PBEsol predicts that hexagonal HgAlSe (P-6m2) has an E_f of -0.36 eV per atom.

LDA gives trigonal SrAl2C2 (P-3m1) a lowest optical-branch frequency at the BZ center (negative for an imaginary mode) of 146.1 1/cm.

r²SCAN-L predicts that LaZnSi (P-6m2) (+2% biaxial strain in the (0001) plane) has an atomic volume of 23.0 A^3/atom.

HSE06+D3(BJ) gives Bi2Te3-type In2Te3 (R-3m) (+2.4% uniaxial strain along [0001], other dimensions held) an electronic DOS in a window of about ±0.2 eV centered on the Fermi energy of 0.167 states/eV per atom, a strain energy E_s of 2.979 meV per atom and a σ (uniaxial, tension positive) of 1.256 GPa.

r2SCAN gives monoclinic RbTlIn2Cl4 (P2/m) (biaxially strained by +3.6% in the (010) plane) an atomic volume of 34.7 A^3/atom.

PET-OMat-S+D3(BJ) (machine-learned potential) predicts that trigonal Hf3Zr2S6Se4 (P3m1) (under an applied pressure of 1 GPa) has a lowest optical-branch frequency at the BZ center (negative for an imaginary mode) of 17.56 1/cm.

MACE-MPA-0 (machine-learned potential) predicts that ZnTl2SnAs4 (I-42m) has an E_f of -0.02 eV per atom.

r²SCAN-L gives tetragonal Ag2Cu2BiSb (P-4m2) an atomic volume of 20.6 A^3/atom.

HSE06 predicts that orthorhombic Ca3Sn2O7 (Cmmm) has a calculated band-gap energy of 3.55 eV.

PBEsol gives tetragonal Pb3Si5 (I-42m) a single-crystal elastic constant C33 of 86.74 GPa, a single-crystal elastic constant C44 of 42.03 GPa, an isotropic Poisson ratio (VRH) of 0.253, a polycrystalline longitudinal sound velocity of 4.109 km s⁻¹, an isotropic aggregate V_S of 2.363 km s⁻¹ and a Θ_D (elastic) of 261.5 K.

HSE06 predicts that Zr2SSeTe2 (R3m) has a conduction-band effective mass of 0.87 m_0.

r2SCAN predicts that AlB4N5 (Imm2) (at 3 GPa) has a unit-cell edge length a of 2.649 angstrom, a cell length b of 13.36 angstrom, a unit cell dimension c of 3.759 angstrom, a calculated density of 3.500 g/cm³, an average distance from each atom to its closest neighbor of 1.588 angstrom and a minimum first-shell distance around Al of 1.779 angstrom.

r2SCAN predicts that tetragonal KLiAgVTe4 (I-4) has a lowest optical-branch frequency at the BZ center (negative for an imaginary mode) of 29.11 1/cm.

r²SCAN+D3(BJ)-ATM gives ScRbO2 (P63/mmc) (remark: without LO-TO splitting) a highest optical phonon frequency at Γ of 616 1/cm.

HSE06 predicts that Ru10SiGe (C2/m) has a calculated band-gap energy of 0.00 eV.

PBEsol gives monoclinic CaYCuS3 (C2/m) an atomic volume of 20.2 A^3/atom.

r2SCAN gives tetragonal Mg5OSe4 (I-4m2) a harmonic average of the effective mass of holes over crystal directions of 1.526 m_0.

PBEsol predicts that rhombohedral Mg2CdZnO4 (R-3m) (under an applied pressure of 15 GPa) has a lowest optical-branch frequency at the BZ center (negative for an imaginary mode) of 105.6 1/cm, a mean phonon thermal conductivity κ_ph at a temperature of 300 K of 13.27 W/(m·K), a κ_L (⊥ c, 300 K) of 15.22 W/(m·K), a c-axis phonon thermal conductivity κ_ph at T = 300 K of 9.368 W/(m·K) and a directionally averaged lattice thermal conductivity at 300 K without isotope scattering of 13.79 W/(m·K).

PBEsol predicts that Fr2PbCl4 (I4/mmm) has an average high-frequency dielectric constant of 3.355 and an isotropically averaged refractive index n(λ → ∞) of 1.832.

PBEsol gives orthorhombic SnGe2 (Imm2) (remark: without LO-TO splitting) a highest optical phonon frequency at Γ of 262 1/cm.

HSE12 gives monoclinic YGe (P2_1/m) an electronic DOS in a window of about ±0.4 eV centered on the Fermi energy of 0.370 states/eV per atom and a maximum phonon frequency at Γ (simulation cell) of 215.6 1/cm.

PBEsol predicts that monoclinic Na3LiCu4S4 (C2/m) has an atomic volume of 16.8 A^3/atom.

r²SCAN+rVV10 gives rhombohedral graphite (C) (R-3m) (at 4 GPa) a change in cell volume of -6.527 %.

GAM gives hexagonal Ag3In (P-6m2) (fixed Ag3Al cell) an electronic DOS in a window of about ±0.2 eV centered on the Fermi energy of 0.248 states/eV per atom and a ⟨v_F⟩ of 11.06 10⁵ m/s.